First-principles data

| crystal | space group | system | functional | remark | result |
|---|---|---|---|---|---|
| P42/nmc tetragonal ZrO2, In on 6.25% of cation sites, compensating O vacancies on 1.56% of O sites | - | 0 GPa, Zr30In2O63 quasirandom supercell, single configuration | DFT-HSE06 | not checked against measurements | smallest pseudocubic lattice constant 5.081 Å; intermediate edge length of the pseudocubic cell 5.083 Å; max(apc, bpc, cpc) 5.197 Å |
| amorphous InGaZnO4 | - | O atom (bonded to 2 In, 1 Ga and 1 Zn; 2.72 Å from the defect) at an O vacancy holding one H (charge -1; as H on metal; the missing O was bonded to 3 In and 1 Zn; nearest metals Zn at 1.6 Å, In at 2.0 Å, In at 2.3 Å, In at 2.5 Å and Ga at 3.6 Å) | DFT-r2SCAN | such values missed their lab check; a learned potential made the glass; metals trap two of the electrons, and in HSE06 such forms are almost never as stable as charge +1 | ¹⁷O quadrupole coupling constant (C_Q) 2.48 MHz; ηQ 0.82 |
| amorphous In-Ga oxide (In:Ga = 1:2) | - | In atom (with a share of the trapped electrons; neighbours O at 2.10, 2.17, 2.18, 2.23 and 2.38 Å; nearest metal Ga at 3.06 Å; 2.55 Å from the defect) at interstitial H (charge -1; as a hydroxyl; nearest metals Ga at 2.5 Å, In at 2.6 Å, Ga at 2.7 Å, In at 2.7 Å and In at 3.5 Å) | DFT-r2SCAN | a learned potential made the glass; metals trap two of the electrons, and in HSE06 such forms are almost never as stable as charge +1; includes a lasting rearrangement of the glass | increase in s-electron count within the atomic sphere relative to the same atom without the defect 0.06 |
| diamond cubic Si | - | carbon at an interstitial site next to oxygen at an interstitial site, charge +1, Cs symmetry, local vibrational mode: the 4th highest of 4 | DFT-r2SCAN | - | Δω_harm (¹⁶O → ¹⁸O at the defect O) -5.4 cm-1; change in harmonic wavenumber when one silicon-28 atom 1.77 Å from the defect's oxygen is replaced by silicon-30 -8.3 cm-1 |
| clean (110) surface of tungsten | - | reaction HfCp2Cl2 → C10H9Cl2Hf* + H* (by C-H scission; HfCp2Cl2 = dichlorobis(cyclopentadienyl)hafnium) at a full inhibitor layer of acetylacetone (enol) (bound by Hacac → C5H7O2* + ½ H2; 2.7 per nm²), 1.48 nm² surface unit cell, gas-phase pressure of 10 Pa | transition-state theory on rev-vdW-DF2//r2SCAN+rVV10 | not checked against measurements; assumes that the H is carried off; with estimated vibrations | lg(r_net / s⁻¹) per site, competing pathways excluded, T = 150 °C -29.9; lg(r_net / s⁻¹) per site, competing pathways excluded, T = 250 °C -24.6; lg(r_net / s⁻¹) per site, competing pathways excluded, T = 350 °C -20.9 |
| AlB2-type ScB2 | - | relaxed using the r2SCAN functional | DFT-r2SCAN | - | ⟨vF⟩ 6.71 ×10⁵ m/s |
| IrAl | Pm-3m, #221 | freestanding 1.06 nm (110) film, 5 layers of atoms, upper face decorated with ordered nitrogen adatoms (7.9 nm⁻²), J ∥ [1-10], T = 300 K | DFT-r2SCAN | not checked against measurements; the adsorbed layer is unstable against desorbing as molecules | Sharvin conductance per unit width 5.66 G₀/nm; ballistic conductance per unit area 0.414 ×10¹⁵ S/m²; area-normalized ballistic conductance relative to bulk 1.35; electrical conductivity normalized to the bulk value for the same constant relaxation time 1.04; ballistic conductance normalised by that of the bare film for the same transport direction 0.784 |
| TaH2(a) + H(a) → TaH(a) + H2(a) on TaSi2(10-12) (Si-terminated) | - | - | rev-vdW-DF2 | this method missed its lab check; the surface itself rearranges | activation energy relative to the separately adsorbed reactants 1.17 eV |